## Cd2TeSe [P3m1]
r2SCAN+rVV10 results
maximum phonon frequency: 196 cm^-1
highest long-wavelength LO phonon frequency ωLO: 196 cm^-1
average phonon frequency: 111 cm^-1
first-moment Debye temperature: 212 K
max. phononic bandgap width: 14 cm^-1
zero-point energy correction: 20.6 meV atom⁻¹
observed: CdSe0.5Te0.5 (alloy, wurtzite, P63mc): zone-centre LO phonon = 157 cm⁻¹ (single crystal, 300 K, CdTe-like mode, average of A1 and E1, far-infrared reflectivity)

## RbBO2 (rubidium metaborate) [R-3c]
r2SCAN results
Frohlich constant for electrons: 3.90
binding energy of the electron polaron: 150 meV
electron polaron effective mass: 1.4 mₑ
average LO phonon energy: 36 meV

## ZnSeO3 (zinc selenite) [Pbca]
r2SCAN results
frequency of the highest polar LO mode: 863 cm^-1

## Sm2O3 [Ia-3]
HSE06 results
electronic contribution to the dielectric constant: 3.68
RI: 1.92
n_max − n_min: 0.000
below-gap reflectance: 0.099
clamped-ion polarisability: 9.21 Å³ per formula unit

## CaMg3O4 [Cmmm]
r2SCAN results
distance between the nearest magnesium and oxygen atoms: 2.11 Å
distance between the nearest calcium and oxygen atoms: 2.26 Å

## MnSb2F8 [C2/m]
HSE06 results
electronic contribution to the dielectric constant: 2.70
RI: 1.64
n_max − n_min: 0.085
below-gap reflectance: 0.059
clamped-ion polarisability: 13.9 Å³ per formula unit

## LiGaSe2 (lithium gallium selenide) [Pna2_1]
r2SCAN results
rms vibrational amplitude of lithium along a single axis at T = 0 K: 0.094 Å
rms vibrational amplitude of gallium along a single axis at T = 0 K: 0.045 Å
rms vibrational amplitude of selenium along a single axis at T = 0 K: 0.046 Å

## Ba4NiSbO8 [Cmmm]
r2SCAN+U results
E_form: -2.45 eV/atom

## ScZrMoO6 [P42nm], at 600 K
r2SCAN+U results
lattice thermal conductivity along the a axis: 3.2 W m⁻¹ K⁻¹
lattice thermal conductivity along the b axis: 3.2 W m⁻¹ K⁻¹
c-axis phonon thermal conductivity kph: 3.2 W m⁻¹ K⁻¹

## MoOF3 (molybdenum oxytrifluoride) [Cm]
r2SCAN+U+rVV10 results
E_form: -2.49 eV/atom

## AgGa3As2Se2 [P-4m2]
r2SCAN results
max. thickness-shear k²: 0.0 %
largest effective e31 of a substrate-clamped film: 0.03 C/m2
maximum piezoelectric energy-harvesting figure of merit (FOM): 0 GPa

## CuBeGaSe3 [Cm]
r2SCAN results
Fröhlich binding energy for holes: 25 meV
electron Fröhlich polaron binding energy: 9 meV

## Zn2TeS [Cm]
r2SCAN + spin-orbit coupling results
intrinsic carrier concentration at 900 K: 2e+15 cm^-3

## Zn2SnSiN4 [I-4], n-type conduction
HSE06 + spin-orbit coupling results
thermopower at 300 K for a doping level of 1e+18 cm⁻³: -309 uV/K
thermopower at 300 K for a doping level of 1e+19 cm⁻³: -132 uV/K
thermopower at 300 K for a doping level of 1e+20 cm⁻³: -36 uV/K

## rhombohedral cesium germanium bromide [R3m]
r2SCAN + spin-orbit coupling results
undoped electrical conductivity over relaxation time along the a axis at 600 K: 2.2e-05 ×10¹⁸ per Ω m s
undoped electrical conductivity over relaxation time along the a axis at 900 K: 0.0021 ×10¹⁸ per Ω m s
σc/τ (undoped, 600 K): 2.6e-05 ×10¹⁸ per Ω m s
σc/τ (undoped, 900 K): 0.0024 ×10¹⁸ per Ω m s

## Ba4Au2AsP [P2/m], holes
r2SCAN + spin-orbit coupling results
remark: The undoped crystal's own electrons and holes change the coefficient by 10 μV/K or more up to 10¹⁹ per cm³ at 600 K and up to 10²⁰ at 900 K, and the second set's often at heavier doping and lower temperature too. Those values, of which some even have their sign reversed, hang on the gap, and on giving electrons and holes the same relaxation time. r2SCAN usually makes a gap too narrow. HSE06 gives these bands a gap of 0.93 eV
thermopower at 300 K for a doping level of 1e+18 cm⁻³: 682 uV/K
thermopower at 300 K for a doping level of 1e+19 cm⁻³: 484 uV/K
thermopower at 300 K for a doping level of 1e+20 cm⁻³: 293 uV/K
thermopower at 300 K for a doping level of 1e+21 cm⁻³: 132 uV/K

## GaTe [R-3m], at 600 K
r2SCAN+rVV10 results
wavenumber below which modes carry 50% of the heat in a polycrystal with 100 nm grains: 49 cm^-1
wavenumber below which modes carry 90% of the heat in a polycrystal with 100 nm grains: 83 cm^-1

## BiWSbO6 [C2], holes
HSE06 + spin-orbit coupling results
thermopower at 300 K for a doping level of 1e+18 cm⁻³: 648 uV/K
thermopower at 300 K for a doping level of 1e+19 cm⁻³: 450 uV/K
thermopower at 300 K for a doping level of 1e+20 cm⁻³: 255 uV/K
thermopower at 300 K for a doping level of 1e+21 cm⁻³: 80 uV/K

## Ruddlesden-Popper SrSm2Al2O7, holes
r2SCAN + spin-orbit coupling results
thermopower at 600 K for a doping level of 1e+18 cm⁻³: 736 uV/K
thermopower at 600 K for a doping level of 1e+19 cm⁻³: 538 uV/K
thermopower at 600 K for a doping level of 1e+20 cm⁻³: 342 uV/K
thermopower at 600 K for a doping level of 1e+21 cm⁻³: 171 uV/K

## YPSe2S2 [P-1]
r2SCAN+rVV10 and r2SCAN results
strongest infrared line wavenumber: 446 cm^-1
IIR of the strongest band: 403 km/mol
infrared intensity sum: 1621 km/mol
frequency of the highest polar LO mode: 545 cm^-1

## BaSiO3 (barium metasilicate) [R-3m], holes
r2SCAN + spin-orbit coupling results
thermopower at 300 K for a doping level of 1e+18 cm⁻³: 584 uV/K
thermopower at 300 K for a doping level of 1e+19 cm⁻³: 387 uV/K
thermopower at 300 K for a doping level of 1e+20 cm⁻³: 199 uV/K
thermopower at 300 K for a doping level of 1e+21 cm⁻³: 65 uV/K

## Zr3Ni4Bi2Sb2 [I-42m], n-type conduction
r2SCAN + spin-orbit coupling results
remark: The undoped crystal's own electrons and holes change the coefficient by 10 μV/K or more up to 10¹⁸ per cm³ at 600 K and up to 10¹⁹ at 900 K, and the second set's often at heavier doping and lower temperature too. Those values hang on the gap, and on giving electrons and holes the same relaxation time. HSE06 gives these bands a gap of 0.59 eV
peak thermoelectric power factor per relaxation time at 300 K for a thermopower magnitude of 100 μV/K or more: 13 ×10¹⁰ W/(m K² s)

## Sr4BiAsO [I4mm]
r2SCAN and r2SCAN+rVV10 results
remark: signs depend on the cell's orientation
electrooptic constant r13: 1.88 pm/V
electrooptic constant r51: 1.33 pm/V
electrooptic constant r33: -1.31 pm/V

## KSb2 [C2/m], holes
r2SCAN + spin-orbit coupling results
remark: The undoped crystal's own electrons and holes change the coefficient by 10 μV/K or more up to 10¹⁹ per cm³ at 600 K and up to 10²⁰ at 900 K, and the second set's often at heavier doping and lower temperature too. Those values, of which some even have their sign reversed, hang on the gap, and on giving electrons and holes the same relaxation time. r2SCAN usually makes a gap too narrow. HSE06 gives these bands a gap of 0.64 eV
thermopower at 300 K for a doping level of 1e+18 cm⁻³: 606 uV/K
thermopower at 300 K for a doping level of 1e+19 cm⁻³: 408 uV/K
thermopower at 300 K for a doping level of 1e+20 cm⁻³: 214 uV/K
thermopower at 300 K for a doping level of 1e+21 cm⁻³: 45 uV/K